Calculated properties

Formula  Symmetry  Method  Result
TaAgS3  Pnma, orthorhombic  DFT (r2SCAN)  m_h* along b 0.76 m0; hole effective mass along [100] 1.5 m0; hole effective mass along the c axis 3.6 m0
C15H12Cl2N2O2  P-1, triclinic  r2SCAN+rVV10  effective mass of holes at 12° to the a-axis 7.1 m0; hole effective mass along a direction 6° from [1−1−1] 29 m0
Bi2Ni4Zr2HfSb2  I-42m, tetragonal  DFT (r2SCAN)  m* of holes parallel to the (001) plane 0.42 m0
Ni2Fe3SbP6O24  R3, rhombohedral  r2SCAN+U  m* of holes parallel to the (001) plane 2.4 m0
Nb6SrO16  Amm2, orthorhombic  DFT (r2SCAN)  hole effective mass along [100] 1.3 m0; hole effective mass along the c axis 7.6 m0; m_h* along b 8.5 m0
SnMn2Tl3F9  P-3m1, trigonal  r2SCAN+U  m* of holes parallel to the (001) plane 2.8 m0; hole effective mass along the c axis 13 m0
C11H14N2O4  P-1, triclinic  r2SCAN+rVV10  effective mass of holes at 5° to the a-axis 3.5 m0; effective mass of holes at 3° to the b-axis 38 m0
C6H10N20O6  P-1, triclinic  r2SCAN+rVV10  hole effective mass along a direction 6° from [1−10] 4.3 m0; hole effective mass at 9° from the c* axis 29 m0